Simulation summary

gaseous MoCpH, name: (cyclopentadienyl)hydridomolybdenum by binary-encounter-Bethe (BEB) theory on G0W0 levels//ωB97X-D3(BJ) (remark: not checked against measurements; a ground state's spin is unsure) -> maximum total electron ionization cross section σ_max 19.6 Å², electron kinetic energy at the ionisation cross-section peak (E_peak) 66 eV
F migration along the hcp Ru (101̄1)[12̄10] symmetric tilt GB by DFT (PBEsol) (remark: the same calculation in r2SCAN missed its lab check) -> Em of the substitutional F–Ru vacancy pair along [12̄10] 2.65 eV, Em of the substitutional F–Ru vacancy pair along [101̄2̄] 3.29 eV, F interstitial migration barrier along [12̄10] 0.48 eV, F interstitial migration barrier along [101̄2̄] 1.76 eV
cluster of 5 Nb atoms on the clean β-Mo₂N(001) surface, lowest-energy geometry found, no chemical reaction with the support by r²SCAN+rVV10 (remark: this method missed its lab check; rests on an intact structure that is metastable against reacting with the surface; the slab's magnetism may be an artefact) -> splitting energy into 3-atom + 2-atom adsorbed clusters 1.95 eV
interstitial O near the Si(111)/SiO₂ interface, 0.9 Å into the Si from interface 1, bonded to 2 Si at charge 0 by DFT (r2SCAN) (remark: one site in one model; shallow levels aren't counted; the defect moves or rebonds away from this site) -> Fermi-level-independent charge state within the band gap of Si 0.00 e
Al₃Sc (scandium trialuminide) in Pm3̄m, L12, balanced biaxial stretching of the (110) plane (equal strains), normal direction free to relax by DFT (r2SCAN) (remark: past the first instability in r2SCAN) -> strain energy Es at biaxial strain ε = 14% 317.3 meV atom⁻¹, strain energy Es at biaxial strain ε = 16% 390.1 meV atom⁻¹, strain energy Es at biaxial strain ε = 18% 465.4 meV atom⁻¹, strain energy Es at biaxial strain ε = 20% 541.9 meV atom⁻¹, strain energy Es at biaxial strain ε = 22% 618.8 meV atom⁻¹, strain energy Es at biaxial strain ε = 24% 695.6 meV atom⁻¹
In-Ga-Zn oxide (amorphous, 1:3:2 metal atomic ratio), Zn atom (bonded to 4 O; 3.23 Å from the defect) at interstitial H (charge -1; as a hydroxyl; nearest metals Zn at 2.6 Å, Zn at 2.7 Å, Ga at 2.7 Å, In at 2.8 Å and Ga at 2.9 Å) by DFT (r2SCAN) (remark: not checked against measurements; a learned potential made the glass; metals trap two of the electrons, and in HSE06 such forms are almost never as stable as charge +1; without the cell's charged background, about 0.2 eV higher per unit of positive charge; with the core hole its sign may differ) -> ΔEB(Zn 1s, initial state) with respect to the pristine-film Zn average -0.25 eV, Zn 1s binding energy shift in the initial-state approximation, relative to the same atom without the defect 0.14 eV
a-InGaO (In:Ga = 1:2), H atom (of a hydroxyl; nearest O at 0.998 and 1.56 Å; its O has In at 2.14 Å (which has 5 O), In at 2.30 Å (5 O), Ga at 2.34 Å (6 O)) at interstitial H (charge -1; as a hydroxyl; nearest metals In at 2.5 Å, In at 2.5 Å, In at 2.5 Å, Ga at 2.9 Å and Ga at 3.1 Å) by DFT (r2SCAN) (remark: such values missed their lab check, which had only other elements; a learned potential made the glass; metals trap two of the electrons, and in HSE06 such forms are almost never as stable as charge +1; includes a lasting rearrangement of the glass) -> C_Q(²H) 0.186 MHz, EFG asymmetry parameter η 0.11
reaction Pt(CH3)3(Cp)* → Pt(CH2)(CH3)2(Cp)* + H* on Pt(111) by harmonic transition-state theory on RPBE//rev-vdW-DF2 (remark: an adsorbate's ring lies on the surface, and has nearly left its metal) -> log10 kb (s⁻¹ per site, unit coverages) at 300 °C 2.2
clean Si(100)-p(2×2) with buckled dimers, surface Si atom (bonded to 3 Si, and to Si of the adsorbate; 0.4 Å below the adsorbate-free surface's top heavy atom) beside reacted SiH2(NHtBu)2 (split into C8H21N2Si (on Si) and H (on Si)), adsorbate coverage of 0.42 per nm² by PBEsol ΔSCF on r²SCAN+rVV10 geometries (remark: its lab check passed, but had no case like this; other products may be lower) -> EB(Si 2p3/2) (adsorbate-free surface E_vac = 0, calibrated to one experimental line) 104.45 eV, ΔEB(Si 2p3/2) relative to the substrate line 0.11 eV
C vacancy near the interface of an Al₂O₃ layer on 4H-SiC(0001), in 4H-SiC, 1.4 Å from Si-face Al₂O₃/4H-SiC(0001) interface 1, site coordinated by 4 Si by hybrid DFT (HSE06) (remark: one site in one model; a metastable level; the defect moves or rebonds away from this site; not converged with the cell's size; this method missed its lab check) -> position of the +4/+3 charge transition level relative to the valence-band maximum of 4H-SiC 0.34 eV, energy of the 4H-SiC CBM above the +4/+3 transition level 2.80 eV, (+4/+3) charge transition level above the VBM of amorphous Al₂O₃ 1.92 eV, thermodynamic transition level (+4/+3), energy below the conduction band minimum of amorphous Al₂O₃ 3.51 eV, position of the +3/+2 charge transition level relative to the valence-band maximum of 4H-SiC 0.20 eV, energy of the 4H-SiC CBM above the +3/+2 transition level 2.93 eV
Pd_5 cluster adsorbed on Ag(111), lowest-energy geometry found, no chemical reaction with the support by r²SCAN+rVV10 (remark: this method missed its lab check; rests on an intact structure that is metastable against reacting with the surface; this method wrongly makes the bulk metal magnetic) -> E_f/atom, referenced to the bulk metal 0.83 eV
w-aluminum nitride, Mo replacing Al, overall spin moment 3 μB when the defect charge is 0, 4 μB when it is -1, metastable arrangement when it is 0 by DD-r²SCAN (remark: such values missed their lab check) -> vertical emission energy for radiative capture of an electron by the defect in charge state 0 1.12 eV, vertical photoionisation energy for electron release from charge state -1 2.63 eV, vertical emission energy for radiative capture of a hole by the defect in charge state -1 4.01 eV, Franck-Condon photoionization energy for hole release from charge 0 5.53 eV